formula	space group	theory	result
cesium rubidium plutonium fluoride Cs<sub>2</sub>RbPuF<sub>6</sub>	Fm-3m	r2SCAN+U	average net Bader charge per Cs atom 0.93 e; average net Bader charge per Rb atom 0.90 e; average net Bader charge per Pu atom 2.26 e; average net Bader charge per F atom -0.83 e
Ba<sub>3</sub>AsOCl	P2<sub>1</sub>/m	r2SCAN+rVV10	average net Bader charge per Ba atom 1.38 e; average net Bader charge per As atom -1.83 e; average net Bader charge per O atom -1.43 e; average net Bader charge per Cl atom -0.87 e
MnLi<sub>2</sub>O<sub>2</sub>F	P-1	r2SCAN+U	average net Bader charge per Li atom 0.91 e; average net Bader charge per Mn atom 1.77 e; average net Bader charge per O atom -1.34 e; average net Bader charge per F atom -0.92 e
gadolinium osmium oxide Gd<sub>6</sub>OsO<sub>12</sub>	R-3	r²SCAN	average net Bader charge per Gd atom 2.15 e; average net Bader charge per Os atom 2.57 e; average net Bader charge per O atom -1.29 e